compound; system; functional; remark; highest harmonic frequency of the guest (host atoms fixed) [1/cm]; 2nd largest harmonic wavenumber of the guest species with the host immobilized [1/cm]; rigid-host harmonic frequency ω of guest mode 3 (in descending order of frequency) [1/cm]; 4th highest harmonic vibrational wavenumber of the guest in the rigid glass [1/cm]; 5th highest harmonic vibrational wavenumber of the guest in the rigid glass [1/cm]; 6th highest harmonic vibrational wavenumber of the guest in the rigid glass [1/cm]
a-SiOₓ (x = 1.5, Si₄₄O₆₆ model); one HF molecule, site of lowest insertion energy in one supercell, nearest atom of the unperturbed glass 2.51 Å from its center, tightest contact H–O 1.59 Å, thermal motion neglected; r2SCAN+rVV10; the glass is a bond-switching model; 3260; 850; 760; 210; 160; 140